Computed values

aqueous-phase hydrolysis of the Si-O linkage by H3O⁺ in the Si(OH)3-OSiH3 cluster representing SiO2, no further explicit waters, etchant at 1 mol/L, associative path
functional: LC-ωPBE-D3(BJ)/SMD//B3LYP-D4
remark: this method missed its lab check; with so few waters the separated reactants lie too high, so the etchant seems too reactive
ΔG of the reactant complex vs. separated reactants (25 °C): -0.5 kJ/mol
activation free energy from the separated reactants to the first transition state (Si–O bond formation) at 25 °C: 77.9 kJ/mol
ΔG of the adduct intermediate with respect to the separate reactants at 25 °C: 49.8 kJ/mol
relative free energy of TS2 at 25 °C (Si-O cleavage, separated reactants taken as zero): 63.7 kJ/mol
ΔG of the product complex vs. separated reactants (25 °C): 28.5 kJ/mol

amorphous SiO2 with 4.1 Si-CH3 groups/nm², C atom (in a molecule with no bond to the surface; bonded to H, O and C) of intact adsorbed benzaldehyde, adsorption density 0.69 nm⁻²
functional: r2SCAN+rVV10
remark: one small patch, and a learned potential made the glass; at best metastable, as a reacted form is lower
C–H bond length: 1.11 Å
C–O bond length: 1.21 Å
internuclear distance of the carbon-carbon bond: 1.47 Å
vertical offset Δz from the highest non-H atom of the pre-adsorption surface: -2.3 Å

AlN with 4.17% cation-site B doping in the layered-hexagonal (h-BN-type) phase, layers held planar, 0 GPa, Al46B2N48 quasirandom supercell, single configuration
functional: HSE06 on r2SCAN+rVV10 geometries
remark: not checked against measurements
valence band offset relative to the wurtzite phase (anion-aligned): 1.33 eV
CBO with respect to the wurtzite phase (anion-aligned, positive if higher than in wurtzite): 0.11 eV

4H-SiC(0001), with one OH on each top Si atom, etch step (*C)3Si(OH) + HF(g) + HF(g) → (*C)3SiF + HF(g) + H2O(g) (HF replacing OH, with a second HF as the proton's relay), 0.98 nm² cell
functional: RPBE//r2SCAN+rVV10
remark: r2SCAN+rVV10 missed its lab check on barriers; on the hexagonally stacked one of this polytype's two terraces
activation energy from the adsorbed state: 2.31 eV
transition-state energy relative to the separated reactants: 1.91 eV
transition-state energy relative to the adsorbed products: 2.55 eV

Ti atom at the Mo/Ta coincidence interface with Mo(110) ∥ bcc Ta(110), solute coverage 1 atom per 0.63 nm², 9:8 coincidence cell, 19.5° rotation, Ta strained 1.1% and 1.1%
functional: DFT (PBEsol)
remark: the same calculation in r2SCAN missed its lab check; an idealized interface, with no sites tried inside the Ta; an atom of the conductor has entered the other material
change in Griffith work of interfacial separation per solute atom (Rice-Wang, negative if embrittling), solute on the molybdenum fracture surface: -0.20 eV

a-In–Ga–Zn–O with cation ratio In:Ga:Zn = 2:3:1, O atom (bonded to 1 In, 1 Ga and 1 Zn; 3.45 Å from the defect) at interstitial H (charge -1; as H on metal; nearest metals Zn at 1.6 Å, Ga at 2.6 Å, Ga at 2.7 Å, Ga at 3.1 Å and Ga at 3.1 Å)
functional: DFT (r2SCAN)
remark: not checked against measurements; a learned potential made the glass; usually not the lowest form at this charge; without the cell's charged background, about 0.2 eV higher per unit of positive charge; with the core hole its sign may differ
initial-state O 1s core-level binding energy shift relative to the O average in the defect-free film: -0.46 eV
initial-state O 1s core-level shift (CLS) from the same atom's binding energy in the pristine structure: 0.01 eV

bare Pt(111) slab, one impact of a neutral 6.8 eV Xe atom, incident angle 30° (0° = normal), undeflected path 1.73 Å from one Pt and 1.21 Å from a second, both in the topmost layer, sample at 0 K, frame with the highest force on the projectile
functional: r2SCAN molecular dynamics
remark: one trajectory, not a mean
instantaneous force on the projectile: 11.3 eV/Å
projectile–nearest Pt distance: 2.22 Å
instantaneous penetration depth of the projectile from the topmost host atom (negative above it): -1.64 Å
E_kin of the projectile: 1.80 eV

amorphous Si3N4 with 4.3 NH2 and 4.3 NH per nm², reaction NH2* + AcOH → OAc* + NH3 (AcOH = acetic acid), 1.16 nm² cell
functional: ωB97M-V//r2SCAN+rVV10
remark: r2SCAN+rVV10 missed its lab check on barriers; an unconfirmed saddle; its edge-sharing tetrahedra may be unusually reactive; one patch of a glass that a learned potential made; the slab has a lower form
activation barrier from the adsorbed state: 0.78 eV
transition-state energy relative to the separated reactants: -0.16 eV

polar orthorhombic HfO2 (Pca21), point defect H(i), spin-1/2 center with charge 0 and roughly C1 symmetry
functional: PBEsol on HSE06 geometries
remark: this charge is never the stable one; the electron may be partly the host's own
total net spin on hydrogen atoms: 0.25 electrons
total net spin on hafnium atoms: 0.41 electrons
total net spin on oxygen atoms: 0.33 electrons

Ni(acac)2 adsorbed on bare NiSi(010), in the setting Pnma, whose b is the shortest axis, molecular adsorption, coverage 0.44 nm⁻²
functional: r2SCAN+rVV10
remark: the thin slab distorts; the surface is metastable, as it has a lower form
shortest adsorbate–surface C–Ni distance: 2.16 Å
shortest adsorbate–surface C–Si distance: 1.99 Å
shortest adsorbate–surface O–Si distance: 1.73 Å
largest change in C–O bond distance upon adsorption: 0.181 Å
largest change in d(C–C) from the free to the adsorbed molecule: 0.111 Å
largest change in Ni–O bond distance upon adsorption: 0.101 Å

clean (111) surface of iridium, Ge atom (in GeH; bonded to H, and to 3 Ir of the surface) of reacted GeH4 (split into GeH (on Ir) and 3 × H (on Ir)), adsorption density 0.98 nm⁻²
functional: r2SCAN+rVV10
remark: other products may be lower
Ge–H bond length: 1.52 Å
distance from Ge to the nearest surface Ir atom: 2.38 Å
longest Ge–Ir(surf) bond length: 2.43 Å
vertical offset Δz from the highest non-H atom of the pre-adsorption surface: 1.9 Å

breaking of the boron–oxygen bond of B(OH)2–OSi(OH)3, a molecular model of borosilicate glass, by solvent water, +3 explicit H2O, pure H2O, associative, not the lowest path found
functional: PBE0-D3(BJ)/SMD//B3LYP-D4
remark: this method missed its lab check
activation free energy at 25 °C (largest rise from the reactants or any earlier minimum): 51.6 kJ/mol

TiAl3 (I4/mmm), Mg diffusion via vacancies, Al-site substitutional–vacancy pair, vacancy also on the Al site
functional: PBEsol on r2SCAN geometries
remark: not checked against measurements; an upper bound; activation energies built on it missed their lab check
migration energy in the (001) plane: 1.20 eV
upper limit on the migration energy for diffusion in all three dimensions: 1.71 eV
maximum saddle-point energy of the dopant-moving jumps, with the lowest dopant–vacancy pair as zero: 0.92 eV

aqueous conversion of [Hf(HPO4)(OH)4(H2O)]²⁻ (octahedral, singlet, ligand bound by 1 phosphoryl O, protonated at phosphoryl O) to [Hf(H2PO4)(OH)5]²⁻ (octahedral, singlet, ligand bound by 1 phosphoryl O, protonated at phosphoryl O ×2), balanced by liquid water; ligand, in any protonation state: phosphate
functional: r2SCAN-D4/SMD//B3LYP-D4 with no outer waters
remark: not checked against measurements
change in standard Gibbs free energy at 25 °C: 7.6 kJ/mol

monoclinic (P21/c) ZrO2 with Al on 6.25% of the cation sites, Si on 3.12% of the cation sites and compensating vacancies on 1.56% of the O sites, stress-free, one quasi-random Zr29Al2SiO63 cell
functional: r2SCAN+rVV10
remark: the monoclinic phase is strongly distorted
mean Born charge of aluminum: 3.41 e
mean Born charge of zirconium: 5.22 e
mean Born charge of silicon: 3.97 e
mean Born charge of oxygen: -2.57 e

aqueous reaction of HCl with ZrF3-NHZr(OH)3 (a model cluster for the oxidised surface of zirconium nitride) that breaks the Zr–N bond, via initial addition of the incoming ligand to the metal, 1 M etchant as a preformed complex, 3 added explicit waters
functional: ωB97M-V/SMD//B3LYP-D4
remark: this method missed its lab check; includes the metal's uptake of water; the metal may hold too few waters; forms with a further bridge, which can be much lower, were left out
ΔG of the reactant complex vs. separated reactants (25 °C): -178.0 kJ/mol
activation free energy from the separated reactants to the first transition state (Zr–Cl bond formation) at 25 °C: -148.6 kJ/mol
G_rel of the intermediate after coordination of a new non-water ligand to the metal and before bond cleavage (25 °C, reference: separated reactants): -204.6 kJ/mol
relative free energy of TS2 at 25 °C (Zr-N cleavage, separated reactants taken as zero): -141.4 kJ/mol
ΔG of the product complex vs. separated reactants (25 °C): -239.8 kJ/mol

P(NMe2)3 adsorbed on bare Cu(111), molecular adsorption, coverage 1.14 nm⁻²
functional: vdW-DF2
shortest adsorbate–surface P–Cu distance: 2.48 Å

loss of one H atom from adsorbed CHCHCHC to the W(110) surface, leaving CCHCHC* and H*
functional: harmonic transition-state theory on r2SCAN+rVV10//rev-vdW-DF2
remark: the same calculation in rev-vdW-DF2 missed its lab check on barriers
log10(k1/s⁻¹), forward step, T = 200 °C: 6.9
log10(k1/s⁻¹), forward step, T = 300 °C: 8.0
log10(k1/s⁻¹), forward step, T = 400 °C: 8.8
common logarithm of the rate constant of the back reaction in s⁻¹ per site, at 300 °C and unit coverages: 3.2

TiN (Fm-3m), suspended (110)-oriented film, 0.45 nm in thickness,, 3 ML thick
functional: DFT (r2SCAN)
remark: not checked against measurements
E − E_bulk per atom at 0 K: 0.822 eV/atom
excess energy normalized by the nominal surface area at 0 K: 3.11 J/m²

a-In–Ga–Zn–O with cation ratio In:Ga:Zn = 4:2:3, O atom (neighbours In at 2.19 Å (which has 4 O), In at 2.21 Å (5 O), In at 2.26 Å (6 O), In at 2.35 Å (4 O); 2.92 Å from the defect) at an O vacancy (charge +1; the missing O was bonded to 1 In, 1 Ga and 1 Zn; nearest metals In at 1.5 Å, Zn at 2.1 Å, Zn at 2.8 Å, Ga at 3.2 Å and Ga at 3.4 Å)
functional: LAK on r2SCAN geometries
remark: not checked against measurements; a learned potential made the glass; this form is never the stable one in HSE06
isotropic hyperfine interaction constant of the ¹⁷O nucleus: -74.9 MHz
smallest-magnitude principal value of the ¹⁷O hyperfine tensor: -65.1 MHz
principal value of A(¹⁷O) with the second-largest magnitude: -65.1 MHz
¹⁷O hyperfine tensor eigenvalue of greatest magnitude: -94.6 MHz

the reaction BBB* → B2* + B* on Al/Ir-terminated IrAl(110)
functional: r2SCAN+rVV10//rev-vdW-DF2
remark: the same calculation in rev-vdW-DF2 missed its lab check
activation energy from the adsorbed reactant: 1.12 eV

gaseous GeH3(OMe), name: methoxygermane
functional: ωB97M-V//ωB97X-D3(BJ)
contribution of oxygen 2p atomic orbitals to the molecular orbital that loses an electron on vertical ionization: 70 %
contribution of hydrogen 1s atomic orbitals to the molecular orbital that loses an electron on vertical ionization: 24 %
contribution of carbon 2p atomic orbitals to the molecular orbital that loses an electron on vertical ionization: 4 %
rms radius of the hole orbital for vertical ionization: 1.5 Å

SiCH2CHCH2 adsorbed on Si-terminated NiSi2(111)
functional: RPBE//rev-vdW-DF2
remark: the same calculation in rev-vdW-DF2 missed its lab check
formation energy w.r.t. CH4(g) + SiH4(g) + H2(g): 3.30 eV

CH3CHCH2 adsorbed on the Al/Sc-terminated Al3Sc(111) surface
functional: detailed balance with unit sticking on r2SCAN+rVV10//rev-vdW-DF2
remark: the same calculation in rev-vdW-DF2 missed its lab check on binding energies
log10(kd/s⁻¹) for desorption at 200 °C: 7.4
log10(kd/s⁻¹) for desorption at 300 °C: 9.2
log10(kd/s⁻¹) for desorption at 400 °C: 10.4

ZrSi2 (Cmcm), anti-site disordering, long-range order parameter S = 0.89, with 1 fully ordered and 0 fully disordered, static lattice, directionally averaged
functional: LDA + Kubo-Greenwood on PBEsol geometries
remark: not checked against measurements
residual resistivity ρ0: 150 micro-ohm cm

grain boundary diffusion of H along the Σ3(111)[1-10] symmetric tilt boundary of fcc Rh
functional: DFT (PBEsol)
remark: the same calculation in r2SCAN missed its lab check
substitutional H energy relative to the most stable H site there: 1.45 eV
excess energy of H on an interstitial site over the most favorable H configuration there: 0.00 eV

MoSi2 (I4/mmm), suspended (110)-oriented film, 1.13 nm in thickness,, thickness: 5 atomic layers, adsorbate: F (ordered, top side only), coverage: 5.6 atoms/nm²
functional: RPBE on rescaled r2SCAN geometries
electronic density of states D(EF) per atom of the conducting material: 0.316 states/(eV atom)

third transition state in the aqueous cleavage of the In-O bond of In(OH)2(H2O)-OZn(OH)(H2O)2 (a cluster model of an oxide of In, Ga, Zn or Sn, such as IGZO or ITO) by H2O2 (keeping its O-O bond), 3 further explicit waters, etchant at 1 mol/L, a path on which the metal first binds the new group; at this point: H transfer
functional: B3LYP-D4/C-PCM
distance between the central In and the leaving O: 2.328 Å
magnitude of the unstable-mode frequency: 546 cm-1

neutral Se atom interacting with a neutral Ru atom in vacuum, head-on impact, CM-frame energies, lowest electronic state obtained
functional: scalar-relativistic PBE0
remark: not checked against measurements
classical turning point at 1 eV: 1.750 Å
classical turning point at 3 eV: 1.686 Å
classical turning point at 10 eV: 1.544 Å
classical turning point at 30 eV: 1.354 Å
classical turning point at 100 eV: 1.113 Å
classical turning point at 300 eV: 0.878 Å

gaseous SiCl2(OSiH3), name: dichloro(siloxo)silicon
functional: ωB97X-D3(BJ)
Hirshfeld partial charge on the central silicon atom: 0.37 e
lowest Hirshfeld partial charge on any Cl atom: -0.11 e
most positive chlorine Hirshfeld atomic charge: -0.10 e
Hirshfeld charge on the siloxo ligand: -0.15 e
Hirshfeld spin population on the central Si atom: 0.69
lowest Hirshfeld spin population on a single Cl atom: 0.11

amorphous TiO2 surface with an OH density of 4.1 nm⁻², reaction O-H* + MoO2Cl2 → O-MoO2Cl* + HCl, 1.46 nm² of surface per supercell
functional: rev-vdW-DF2//r2SCAN+rVV10
remark: not checked against measurements; one patch of a glass that a learned potential made
energy of the adsorbed products relative to the separated reactants: -0.84 eV
E(separated products) − E(separated reactants): -0.46 eV
desorption energy of the gaseous by-product: 0.38 eV

wurtzite GaN with Sc on 8.33% of the cation sites, (0001) film at -2% biaxial strain, one quasi-random Ga44Sc4N48 cell, lowest unconstrained path found for polarization reversal in 48 formula units
functional: HSE06 on r2SCAN+rVV10 geometries
remark: not checked against measurements
ferroelectric switching barrier: 110.2 meV per formula unit